First-principles data

crystal & case & functional & remark & result \\
\hline
a-Al2O3 on a-InGa3Zn2O8 & added Cl atom (bonded to 1 Zn at 2.36 Å, 1 Al at 2.52 Å and 1 Ga at 2.52 Å; 0.8 Å into the amorphous InGa3Zn2O8 from the interface) at an O vacancy with added Cl (charge +1; 0.8 Å into the amorphous InGa3Zn2O8 from the interface) in a stack & r2SCAN ΔSCF on HSE06 geometries & atoms' shifts narrowly missed their lab check; one small model of the interface & core-level Cl 2p3/2 binding energy (from the valence band maximum of amorphous InGa3Zn2O8, calibrated to one measured line) 197.91 eV \\
the product complex of the gas-phase reaction Hf(N(CH3)2)3Cp + SiH3OH → Hf(N(CH3)2)2(OSiH3)Cp + HN(CH3)2 & singlet; second reactant: a molecular model of a lone silanol, in its smallest model; surface modeled: silica & ωB97X-D3(BJ) & - & Hf-N distance (bond that the reaction breaks) 2.52 Å; Hf-N Mayer bond order (bond that the reaction breaks) 0.29; H-O distance (bond that the reaction breaks) 2.58 Å; H-O Mayer bond order (bond that the reaction breaks) 0.00; Hf-O distance (bond that the reaction forms) 2.04 Å; Hf-O Mayer bond order (bond that the reaction forms) 0.77 \\